compound; space group; case; method; remark; result
C; Fd-3m, cubic; Na_i at the Lomer dislocation, Burgers vector 1/2⟨110⟩, line along ⟨110⟩, glide plane (001), core structure: 5/7 ring, one defect per 10.1 Å of line; HSE06 on r²SCAN geometries; "not checked against measurements; the crystal between the cell's cores is strongly sheared"; "most stable charge state (at the core, Fermi level at mid-gap) 0.00 e; most stable charge state (in the bulk, Fermi level at mid-gap) 1 e; transition level above the bulk valence band (+1/0, at the core) 1.99 eV; transition level above the bulk valence band (0/-1, at the core) 3.04 eV; transition level above the bulk valence band (+1/0, in the bulk) 3.85 eV; transition level above the bulk valence band (0/-1, in the bulk) 4.44 eV"
Ir_i in amorphous GeS2; -; Fermi level at mid-gap; PBEsol on r²SCAN geometries; "not checked against measurements; a learned potential made the glass; no lower charge was tried; the guest binds to a flaw of the glass in some cells"; most stable charge state -1 e
Zr_i in amorphous Si3N4; -; Fermi level at mid-gap; HSE06 on r²SCAN geometries; "not checked against measurements; a learned potential made the glass; no lower charge was tried; the guest binds to a flaw of the glass in some cells"; most stable charge state 0.00 e
Zn_i in amorphous La2Si2O7; -; Fermi level at mid-gap; PBEsol on r²SCAN geometries; "not checked against measurements; a learned potential made the glass"; most stable charge state 2 e
one Rh interstitial in carbon-doped oxide (SiCOH) with a methyl-to-Si ratio of 1/3; -; Fermi level at mid-gap; HSE06 on r²SCAN geometries; "not checked against measurements; the glass is a bond-switching model"; most stable charge state 0.00 e
SiC; P63mc, hexagonal; Ga_Si at the Si core of the Frank partial bounding an intrinsic stacking fault, 4H polytype, Burgers vector 1/4[0001], line along ⟨11-20⟩, fault plane (0001), lowest core structure found, one defect per 12.3 Å of line; HSE06 on r²SCAN geometries; not checked against measurements; "most stable charge state (at the core, Fermi level at mid-gap) 0.00 e; most stable charge state (in the bulk, Fermi level at mid-gap) -1 e; transition level above the bulk valence band (+1/0, at the core) 1.38 eV; transition level above the bulk valence band (0/-1, at the core) 1.95 eV; transition level above the bulk valence band (0/-1, in the bulk) 0.18 eV"
Li_i in amorphous HfAl2O5; -; Fermi level at mid-gap; DD-PBE0 on r²SCAN geometries; "not checked against measurements; a learned potential made the glass"; most stable charge state 1 e
Ir_i in amorphous LaAlO3; -; Fermi level at mid-gap; r²SCAN+rVV10 on r²SCAN geometries; "not checked against measurements; a learned potential made the glass"; most stable charge state 1 e